We ran r2SCAN on the anti-phase boundary on the (110) plane in ZnS (space group F-43m, No. 216) (periodic faults 30 Å apart, at +2% equibiaxial in-plane strain, after lateral sliding from ideal registry) (remark: not checked against measurements) and found that its calculated band gap narrowing is 1.391 eV, its valence band edge relative to the perfect crystal's is 1.105 eV and its conduction band edge relative to the perfect crystal's is -0.285 eV.
We ran r2SCAN on the four-layer hexagonal inclusion on (111) in GaN (space group F-43m, No. 216) (for the pair of interfaces, repeat distance 49 Å) (remark: not checked against measurements; a shift away from the gap comes only from the repetition) and found that its calculated band gap narrowing is 0.062 eV, its valence band edge relative to the perfect crystal's is 0.073 eV and its conduction band edge relative to the perfect crystal's is 0.011 eV.
When the stacking fault denoted (2,3) in Zhdanov's notation, lying in the (0001) plane of SiC (space group P6_3mc, No. 186) (6H stacking, Zhdanov indices ordered towards the Si face, with a fault periodicity of 43 Å) is calculated with HSE06 on r²SCAN geometries, the calculated band gap narrowing is 0.026 eV, the valence band edge relative to the perfect crystal's is 0.004 eV, the conduction band edge relative to the perfect crystal's is -0.022 eV and the calculated band gap without the fault is 2.913 eV.
We ran TASK on r²SCAN geometries on the inclusion of four hexagonally stacked layers on (111) in Ge (space group Fd-3m) (both faces together, repeated every 53 Å) (remark: not checked against measurements) and found that its calculated band gap narrowing is 0.229 eV, its valence band edge relative to the perfect crystal's is 0.084 eV and its conduction band edge relative to the perfect crystal's is -0.145 eV.
We ran r2SCAN on the IDB* configuration of the (11-20) inversion domain boundary in BeO (space group P6_3mc, No. 186) (with a periodicity of 30 Å) (remark: not checked against measurements) and found that its calculated band gap narrowing is 0.070 eV, its valence band edge relative to the perfect crystal's is 0.064 eV and its conduction band edge relative to the perfect crystal's is -0.006 eV.
When the anti-phase boundary on the (110) plane in ZnTe (space group F-43m, No. 216) (laterally shifted from the ideal geometry, 3% out-of-plane compression, constant-stress work term included, 30 Å between periodic faults) is calculated with HSE06 on r²SCAN geometries (remark: not checked against measurements), the calculated band gap narrowing is 1.035 eV, the valence band edge relative to the perfect crystal's is 0.566 eV, the conduction band edge relative to the perfect crystal's is -0.469 eV and the calculated band gap without the fault is 2.243 eV.
We ran r2SCAN on the coherent twin boundary on (111) in ZnSe (space group F-43m) (a rotation twin, under 3% tensile strain along the plane's normal, counting the work against that constant stress, repeated every 34 Å) (remark: not checked against measurements; a shift away from the gap comes only from the repetition) and found that its calculated band gap narrowing is -0.002 eV, its valence band edge relative to the perfect crystal's is 0.003 eV and its conduction band edge relative to the perfect crystal's is 0.005 eV.
When the IDB* configuration of the (10-10) inversion domain boundary in ZnO (space group P6_3mc, No. 186) (2% in-plane biaxial compression, periodic images 32 Å apart) is calculated with r2SCAN (remark: not checked against measurements; a shift away from the gap comes only from the repetition), the calculated band gap narrowing is 0.014 eV, the valence band edge relative to the perfect crystal's is 0.023 eV and the conduction band edge relative to the perfect crystal's is 0.008 eV.
We ran r2SCAN on the intrinsic stacking fault (ISF) on (111) in AlAs (space group F-43m, No. 216) (2% in-plane biaxial compression, periodic images 46 Å apart) (remark: not checked against measurements; a shift away from the gap comes only from the repetition) and found that its calculated band gap narrowing is -0.019 eV, its valence band edge relative to the perfect crystal's is 0.021 eV and its conduction band edge relative to the perfect crystal's is 0.040 eV.
We ran r2SCAN on the I2-type BSF on (0001) in InAs (space group P6_3mc, No. 186) (with a periodicity of 50 Å) (remark: not checked against measurements; a shift away from the gap comes only from the repetition) and found that its calculated band gap narrowing is 0.009 eV, its valence band edge relative to the perfect crystal's is -0.005 eV and its conduction band edge relative to the perfect crystal's is -0.014 eV.
When the four-layer hexagonal inclusion on (111) in CdSe (space group F-43m, No. 216) (for the pair of interfaces, repeat distance 57 Å) is calculated with HSE06 on r²SCAN geometries (remark: not checked against measurements; a shift away from the gap comes only from the repetition), the calculated band gap narrowing is 0.000 eV, the valence band edge relative to the perfect crystal's is 0.012 eV and the conduction band edge relative to the perfect crystal's is 0.012 eV.
When the cubic stacking inclusion, four layers thick, on (0001) in CdS (space group P6_3mc, No. 186) (for the pair of interfaces, repeat distance 54 Å) is calculated with HSE06 on r²SCAN geometries (remark: not checked against measurements), the calculated band gap narrowing is 0.054 eV, the valence band edge relative to the perfect crystal's is 0.021 eV, the conduction band edge relative to the perfect crystal's is -0.033 eV and the calculated band gap without the fault is 2.194 eV.
We ran HSE06 on r²SCAN geometries on the intrinsic stacking fault (ISF) on (111) in AlSb (space group F-43m, No. 216) (with a periodicity of 50 Å) and found that its calculated band gap narrowing is 0.030 eV, its valence band edge relative to the perfect crystal's is 0.025 eV, its conduction band edge relative to the perfect crystal's is -0.005 eV and its calculated band gap without the fault is 1.767 eV.
When the intrinsic stacking fault (ISF) on (111) in InSb (space group F-43m, No. 216) (with a periodicity of 53 Å) is calculated with HSE06 on r²SCAN geometries (remark: the cell has little or no gap; a shift away from the gap comes only from the repetition), the calculated band gap narrowing is -0.006 eV, the valence band edge relative to the perfect crystal's is 0.003 eV and the conduction band edge relative to the perfect crystal's is 0.010 eV.
When the antiphase boundary on (110) in BN (space group F-43m) (after sliding sideways from the ideal structure, repeated every 30 Å) is calculated with TASK on r²SCAN geometries (remark: not checked against measurements), the calculated band gap narrowing is 1.516 eV, the valence band edge relative to the perfect crystal's is 1.438 eV and the conduction band edge relative to the perfect crystal's is -0.077 eV.
We ran r2SCAN on the coherent twin boundary with (111) as the twin plane in InP (space group F-43m, No. 216) (rotation twin, 3% tensile strain normal to the plane, including the work done against that constant stress, repeat distance 35 Å) (remark: not checked against measurements; a shift away from the gap comes only from the repetition) and found that its calculated band gap narrowing is -0.004 eV, its valence band edge relative to the perfect crystal's is 0.004 eV and its conduction band edge relative to the perfect crystal's is 0.008 eV.
We ran HSE06 on r²SCAN geometries on the shifted antiphase boundary (APB) on the (110) plane of GaSb (space group F-43m, No. 216) (laterally translated relative to the ideal structure, repeat distance of 30 Å) (remark: not checked against measurements; a shift away from the gap comes only from the repetition) and found that its calculated band gap narrowing is 0.102 eV, its valence band edge relative to the perfect crystal's is 0.130 eV and its conduction band edge relative to the perfect crystal's is 0.028 eV.
We ran r2SCAN on the shifted antiphase boundary on (110) in GaAs (space group F-43m) (after sliding sideways from the ideal structure, repeated every 30 Å) (remark: not checked against measurements; a shift away from the gap comes only from the repetition) and found that its calculated band gap narrowing is 0.128 eV, its valence band edge relative to the perfect crystal's is 0.154 eV and its conduction band edge relative to the perfect crystal's is 0.026 eV.
We ran r2SCAN on the coherent twin boundary with (111) as the twin plane in CdTe (space group F-43m, No. 216) (rotational twin, 3% compressive strain normal to the plane, including the work against the corresponding constant stress, periodic images 36 Å apart) (remark: not checked against measurements; a shift away from the gap comes only from the repetition) and found that its calculated band gap narrowing is -0.013 eV, its valence band edge relative to the perfect crystal's is -0.005 eV and its conduction band edge relative to the perfect crystal's is 0.007 eV.
When the intrinsic stacking fault (ISF) on (111) in C (space group Fd-3m, No. 227) (2% in-plane biaxial compression, periodic images 47 Å apart) is calculated with HSE06 on r²SCAN geometries (remark: not checked against measurements; a shift away from the gap comes only from the repetition), the calculated band gap narrowing is 0.006 eV, the valence band edge relative to the perfect crystal's is 0.046 eV and the conduction band edge relative to the perfect crystal's is 0.039 eV.
We ran HSE06 on r²SCAN geometries on the coherent twin boundary with (111) as the twin plane in Si (space group Fd-3m, No. 227) (ε⊥ = −3% (tension positive), energies as enthalpies at the resulting constant normal stress, period 34 Å) (remark: not checked against measurements; a shift away from the gap comes only from the repetition) and found that its calculated band gap narrowing is -0.005 eV, its valence band edge relative to the perfect crystal's is -0.006 eV and its conduction band edge relative to the perfect crystal's is -0.001 eV.
We ran HSE06 on r²SCAN geometries on the IDB* configuration of the (10-10) inversion domain boundary in AlN (space group P6_3mc, No. 186) (with a periodicity of 30 Å) (remark: not checked against measurements) and found that its calculated band gap narrowing is 0.085 eV, its valence band edge relative to the perfect crystal's is 0.073 eV, its conduction band edge relative to the perfect crystal's is -0.012 eV and its calculated band gap without the fault is 5.596 eV.
When the twinned slab bounded by two (111) twin boundaries three interplanar spacings apart in GaP (space group F-43m, No. 216) (for the pair of interfaces, repeat distance 57 Å) is calculated with r2SCAN (remark: not checked against measurements), the calculated band gap narrowing is 0.030 eV, the valence band edge relative to the perfect crystal's is 0.018 eV and the conduction band edge relative to the perfect crystal's is -0.013 eV.
When the twinned slab bounded by two (111) twin boundaries three interplanar spacings apart in BeTe (space group F-43m, No. 216) (for the pair of interfaces, repeat distance 59 Å) is calculated with HSE06 on r²SCAN geometries (remark: not checked against measurements; a shift away from the gap comes only from the repetition), the calculated band gap narrowing is -0.017 eV, the valence band edge relative to the perfect crystal's is 0.016 eV and the conduction band edge relative to the perfect crystal's is 0.033 eV.
When the extrinsic stacking fault on (111) in BeSe (space group F-43m) (repeated every 48 Å) is calculated with TASK on r²SCAN geometries (remark: not checked against measurements; a shift away from the gap comes only from the repetition), the calculated band gap narrowing is -0.030 eV, the valence band edge relative to the perfect crystal's is 0.014 eV and the conduction band edge relative to the perfect crystal's is 0.043 eV.
We ran HSE06 on r²SCAN geometries on the inversion domain boundary of the type IDB* on (11-20) in InN (space group P63mc) (repeated every 30 Å) (remark: not checked against measurements; a shift away from the gap comes only from the repetition) and found that its calculated band gap narrowing is -0.016 eV, its valence band edge relative to the perfect crystal's is 0.003 eV and its conduction band edge relative to the perfect crystal's is 0.019 eV.
When the antiphase boundary on (110) in BAs (space group F-43m) (after sliding sideways from the ideal structure, under 3% tensile strain along the plane's normal, counting the work against that constant stress, repeated every 32 Å) is calculated with HSE06 on r²SCAN geometries (remark: not checked against measurements), the calculated band gap narrowing is 0.077 eV, the valence band edge relative to the perfect crystal's is 0.032 eV, the conduction band edge relative to the perfect crystal's is -0.045 eV and the calculated band gap without the fault is 1.578 eV.